Calculated properties

When Al3NbTi6 [P21/m, No. 11] is calculated with r2SCAN, the largest on-site spin moment (sphere-integrated) is 0.97 μ_B. When Ga2MnTi6 [P-62m, No. 189] is calculated with r2SCAN, the largest on-site spin moment (sphere-integrated) is 2.14 μ_B. We ran r2SCAN+U on Sr3CaV4O12 [P2/m] and found that its largest on-site spin moment (sphere-integrated) is 0.75 μ_B. We ran r2SCAN on SnGa3Co4 [R-3m, No. 166] and found that its largest on-site spin moment (sphere-integrated) is 0.99 μ_B. We ran r2SCAN+U+rVV10 on MoNaFr2Br6 [Fm-3m, No. 225] and found that its largest on-site spin moment (sphere-integrated) is 2.31 μ_B. When MnPbCs2Cl6 [Fm-3m, No. 225] is calculated with r2SCAN+U+rVV10, the largest on-site spin moment (sphere-integrated) is 4.46 μ_B. We ran r2SCAN on Mn3Mo3Si2 [R32, No. 155] and found that its largest on-site spin moment (sphere-integrated) is 2.60 μ_B. We ran r2SCAN+rVV10 on Hf3CrS8 [R-3m, No. 166] and found that its largest on-site spin moment (sphere-integrated) is 2.63 μ_B. We ran r2SCAN+U on VMn3O6 [Cmc21, No. 36] and found that its largest on-site spin moment (sphere-integrated) is 4.16 μ_B, its average spin splitting in the highest 1 eV of occupied states is 0.014 eV, its mean spin-splitting energy over the first 1 eV of the unoccupied bands is 0.007 eV and its ΔE (lowest non-altermagnetic order minus lowest altermagnetic order) is 1.0 meV per magnetic atom. When Ga2Fe7La3 [R-3m, No. 166] is calculated with r2SCAN, the largest on-site spin moment (sphere-integrated) is 2.79 μ_B. We ran r2SCAN on IrCoZr4 [I422, No. 97] and found that its largest on-site spin moment (sphere-integrated) is 0.93 μ_B. We ran r2SCAN+U on VCrLaCaO6 [Pc, No. 7] and found that its largest on-site spin moment (sphere-integrated) is 2.32 μ_B and its ΔE (lowest non-altermagnetic order minus lowest altermagnetic order) is -8.3 meV per magnetic atom. We ran r2SCAN on CeRh6Si4 [P-6m2] and found that its largest on-site spin moment (sphere-integrated) is 0.30 μ_B. When SnMnCu2Te2Se2 [C2, No. 5] is calculated with r2SCAN+rVV10, the largest on-site spin moment (sphere-integrated) is 4.22 μ_B. We ran r2SCAN+U on CoSO4·H2O [C2/c, No. 15] and found that its largest on-site spin moment (sphere-integrated) is 2.63 μ_B and its ΔE (lowest non-altermagnetic order minus lowest altermagnetic order) is -2.4 meV per magnetic atom. We ran r2SCAN on Al3Ti8 [C2/m, No. 12] and found that its largest on-site spin moment (sphere-integrated) is 0.63 μ_B. We ran r2SCAN on SnPdF6 [P-31c, No. 163] and found that its largest on-site spin moment (sphere-integrated) is 1.46 μ_B. We ran r2SCAN on VGa [P21/m] and found that its largest on-site spin moment (sphere-integrated) is 1.69 μ_B. When RuTl3K3O8 [C2/m, No. 12] is calculated with r2SCAN, the largest on-site spin moment (sphere-integrated) is 1.23 μ_B. We ran r2SCAN on RuFeTaSc [P4mm, No. 99] and found that its largest on-site spin moment (sphere-integrated) is 1.10 μ_B. We ran r2SCAN on Cr2FeB2 [Immm] and found that its largest on-site spin moment (sphere-integrated) is 1.31 μ_B. When CoZnSr2O2S2 [P3m1, No. 156] is calculated with r2SCAN, the largest on-site spin moment (sphere-integrated) is 2.20 μ_B. When Al2FeZr3Hf3 [P-62m, No. 189] is calculated with r2SCAN, the largest on-site spin moment (sphere-integrated) is 1.44 μ_B. We ran r2SCAN+U on TiNiF6 [R-3, No. 148] and found that its largest on-site spin moment (sphere-integrated) is 1.76 μ_B. When SrMo2O16P4 [P21/c, No. 14] is calculated with r2SCAN+U, the largest on-site spin moment (sphere-integrated) is 0.44 μ_B and the ΔE (lowest non-altermagnetic order minus lowest altermagnetic order) is -3.6 meV per magnetic atom. We ran r2SCAN+U on NiTeF6 [R-3, No. 148] and found that its largest on-site spin moment (sphere-integrated) is 1.75 μ_B. When Al6Mn6Sc [Imm2, No. 44] is calculated with r2SCAN, the largest on-site spin moment (sphere-integrated) is 3.03 μ_B and the ΔE (lowest non-altermagnetic order minus lowest altermagnetic order) is -41 meV per magnetic atom. We ran r2SCAN on BiCo2Y5 [I4/mcm, No. 140] and found that its largest on-site spin moment (sphere-integrated) is 1.29 μ_B and its ΔE (lowest non-altermagnetic order minus lowest altermagnetic order) is -25 meV per magnetic atom. When InMnSc2C [P4/mmm, No. 123] is calculated with r2SCAN, the largest on-site spin moment (sphere-integrated) is 3.15 μ_B. We ran r2SCAN on Rh7Ni2Sr3 [R-3m, No. 166] and found that its largest on-site spin moment (sphere-integrated) is 0.62 μ_B. When Ir5CoW2 [Amm2, No. 38] is calculated with r2SCAN, the largest on-site spin moment (sphere-integrated) is 1.66 μ_B. We ran r2SCAN on fingerite (V6Cu11O26) and found that its largest on-site spin moment (sphere-integrated) is 0.66 μ_B.